r2SCAN+rVV10 predicts that Rb2TlAgCl4 in Cmcm has a field gradient Vzz (Rb) of 2.56 ×10²¹ V/m², a field gradient's asymmetry (Rb) of 0.37, a quadrupole coupling size (Rb) of 8.28 MHz, a highest NQR line (Rb) of 4.23 MHz, a field gradient Vzz (Tl) of -5.47 ×10²¹ V/m² and a field gradient's asymmetry (Tl) of 0.05.

r2SCAN+rVV10 predicts that Cs2SnAs2Te6 in P-3 has a mean Bader basin volume (Cs) of 39.2 Å³, a mean Bader basin volume (Sn) of 21.0 Å³, a mean Bader basin volume (As) of 28.5 Å³ and a mean Bader basin volume (Te) of 45.5 Å³.

DFT-r2SCAN gives Cs4SrHg3F12 in Im-3m an electron effective mass of 0.55 m_e.

DFT-r2SCAN predicts that monoclinic AgLa8Sn2 in C2/m has a plasma frequency of 1.91 eV, a rms Fermi velocity of 2.08 ×10⁵ m/s, a resistivity times mean free path of 30.8 ×10⁻¹⁶ Ω m², a lowest plasma frequency of 1.46 eV, a highest plasma frequency of 2.14 eV and a resistivity times mean free path along best axis of 25.7 ×10⁻¹⁶ Ω m².

r2SCAN+rVV10 gives C6H10CdN4O8S2 in P21/c an electrons per atom (filled shells, N 2p) of 3.4, a band centre from the valence band top (filled shells, N 2p) of -4.76 eV, an electrons per atom (filled shells, H 1s) of 0.5, a band centre from the valence band top (filled shells, H 1s) of -6.76 eV, an electrons per atom (filled shells, S 3p) of 1.5 and a band centre from the valence band top (filled shells, S 3p) of -6.85 eV.

DFT-r2SCAN predicts that tetragonal Be4MnSe5 in I-4 has a hole mass (in the ab plane) of 1.1 m_e and a hole mass (along c) of 1.5 m_e.

DFT-r2SCAN predicts that Y2Sc2Si2N in I4/mmm has an elastic constant (C11) of 214 GPa, an elastic constant (C12) of 54.9 GPa, an elastic constant (C13) of 49.5 GPa, an elastic constant (C33) of 178 GPa, an elastic constant (C44) of 52.5 GPa and an elastic constant (C66) of 92.1 GPa.

DFT-r2SCAN gives tetragonal Ag2PdTi in P4mm an elastic constant (C11) of 190 GPa, an elastic constant (C12) of 66.7 GPa, an elastic constant (C13) of 108 GPa, an elastic constant (C33) of 150 GPa, an elastic constant (C44) of 58.0 GPa and an elastic constant (C66) of 20.6 GPa.

DFT-r2SCAN gives hexagonal HgPa in P-6m2 a mean Bader basin volume (Pa) of 24.3 Å³ and a mean Bader basin volume (Hg) of 23.8 Å³.

r2SCAN+U predicts that rhombohedral CaCoF6Tl2 in R-3m has an electron effective mass of 0.47 m_e.

DFT-r2SCAN predicts that monoclinic CuGe2Nd2O8 in Cm has a net moment without 4f moments of 0.00 μB per formula unit.

r2SCAN+rVV10 gives monoclinic S3SeV2 in Pm a field gradient Vzz (Se) of 10.8 ×10²¹ V/m² and a field gradient's asymmetry (Se) of 0.91.

DFT-r2SCAN gives monoclinic AcF6K2Rb in C2/m a formation energy of -3.48 eV/atom.

DFT-r2SCAN predicts that orthorhombic Al3Sn4Y2 in Cmce has a states at the Fermi level of 0.32 per eV per atom.

DFT-r2SCAN predicts that rhombohedral Li4Pu3Se8Zr in R-3m has a sizes of spin moments (with spin-orbit coupling, Pu) of 4.72 μB, a sizes of spin moments (with spin-orbit coupling, Zr) of 0.32 μB and a net spin moment (with spin-orbit coupling) of 15.55 μB per formula unit.

DFT-r2SCAN predicts that Ti4Rh2Pd3 in C2/m has a nearest neighbours (Ti–Pd) of 2.59 Å and a nearest neighbours (Ti–Rh) of 2.60 Å.

DFT-HSE06 predicts that trigonal strontium zinc niobate (Sr3ZnNb2O9) in P-3m1 has a calculated least direct gap of 4.63 eV and a calculated band gap with spin-orbit coupling of 4.32 eV.

DFT-HSE06 gives rhombohedral GaNiTe in R-3m a calculated band gap of 0.00 eV.

r2SCAN+rVV10 predicts that Ba2AlTe4 in P21/m has a volume of 36.4 Å³/atom.

DFT-r2SCAN gives tetragonal ClCuLaNb2O7 in P4/mmm a gap slope with pressure of 3.9 meV/GPa, a calculated gap slope with log volume of -0.60 eV, a calculated least direct gap slope with log volume of -1.48 eV, a log moment slope with log volume of 0.26 and a hydrostatic bulk modulus of 153 GPa.

DFT-r2SCAN gives tetragonal CoPt5Sb in P4/mmm a volume of 16.6 Å³/atom.

r2SCAN+rVV10 predicts that monoclinic C12H21NO in P21 has a shear modulus of 6.8 GPa, a Young's modulus of 17.2 GPa, a Poisson ratio of 0.25, a density of 1.22 g/cm³, a hydrostatic bulk modulus of 10.7 GPa and a universal anisotropy index of 0.78.

r2SCAN+rVV10 predicts that orthorhombic K2CmCl5 in Pnma has a volume of 26.5 Å³/atom.

DFT-r2SCAN gives the 119Sn Mössbauer spectrum of MnCoSn4 in I422 an isomer shift against CaSnO3 or SnO2 (Sn) of 2.18 mm/s, a quadrupole splitting (Sn) of 0.87 mm/s, a field gradient Vzz (Sn) of -10.5 ×10²¹ V/m² and a field gradient's asymmetry (Sn) of 0.11.

DFT-r2SCAN gives Sc3Rh2Ga3Ge in P-62m a formation energy of -0.79 eV/atom.

DFT-r2SCAN gives In2Ga2Sn in C2/m a field gradient Vzz (In) of 1.94 ×10²¹ V/m², a field gradient's asymmetry (In) of 1, a quadrupole coupling size (In) of 36.2 MHz, a highest NQR line (In) of 5.52 MHz, a field gradient Vzz (Ga) of -4.68 ×10²¹ V/m² and a field gradient's asymmetry (Ga) of 0.56.

DFT-r2SCAN gives tetragonal Al2Co2IrMn2Pt in P-4m2 a site moments (Mn) of 3.41 μB, a site moments (Ir) of 0.13 μB, a site moments (Pt) of 0.21 μB and a site moments (Al) of -0.08 μB.

DFT-r2SCAN predicts that orthorhombic Mn5Pt6Sc in Cmmm has a magnetic moment of 0.00 μB/atom.

DFT-r2SCAN predicts that ZrPdZn in P-62m has a nearest neighbours (Pd–Zn) of 2.59 Å and a nearest neighbours (Zr–Pd) of 2.80 Å.

DFT-r2SCAN gives orthorhombic O8SnTi3 in Immm a field gradient Vzz (Sn) of 3.62 ×10²¹ V/m² and a field gradient's asymmetry (Sn) of 0.67.

DFT-r2SCAN gives tetragonal RhTi5Zn4 in P4/mmm an elastic constant (C11) of 151 GPa, an elastic constant (C12) of 131 GPa, an elastic constant (C13) of 120 GPa, an elastic constant (C33) of 149 GPa, an elastic constant (C44) of 81.7 GPa and an elastic constant (C66) of 97.4 GPa.

DFT-r2SCAN gives La5MgAl4 in P4/mmm a mean Bader charge (La) of 1.04 e, a mean Bader charge (Mg) of -0.45 e and a mean Bader charge (Al) of -1.18 e.